Computed values

According to r2SCAN+rVV10, the reaction Ge-S + HCl → Ge-Cl + H-S of one molecule with one Ge-S bond in GeS<sub>2</sub> in non-crystalline form (one 2.22 Å bond taken as typical, in a 106° Ge–S–Ge linkage with 4 S on the attacked Ge and 2 Ge on the leaving-group S, once the product has formed) (remark: a learned potential made the glass) has a Bader charge of the attacked Ge of 1.52 e, a Bader charge of the leaving S of -0.31 e, a Bader charge of the molecule's Cl of -0.53 e and a Bader charge of the transferred H of 0.01 e.
At the r2SCAN+rVV10 level, the reaction Ge-Se + HCl → Ge-Cl + H-Se of one molecule with one Ge-Se bond in amorphous GeSe (at one 2.41 Å bond picked for a low transition state, with the attacked Ge bonded to 1 Se and 3 Ge, and the leaving Se to 2 Ge at an angle of 113° to the bond, with the molecule beside it, before it reacts) (remark: a learned potential made the glass) shows a Bader charge of the attacked Ge of 0.30 e, a Bader charge of the leaving Se of -0.61 e, a Bader charge of the molecule's Cl of -0.39 e and a Bader charge of the transferred H of 0.33 e.
At the r2SCAN+rVV10 level, the reaction Ge-Se + H2S → Ge-SH + H-Se of one molecule with one Ge-Se bond in GeSe<sub>2</sub> in non-crystalline form (in the reactant complex for cleavage of one typical Ge–Se bond (length 2.39 Å, Ge–Se–Ge angle 80°, Ge center bound to 4 Se, departing Se to 2 Ge)) (remark: a learned potential made the glass) shows a Bader charge of the attacked Ge of 0.99 e, a Bader charge of the leaving Se of -0.47 e, a Bader charge of the molecule's S of 0.03 e and a Bader charge of the transferred H of 0.00 e.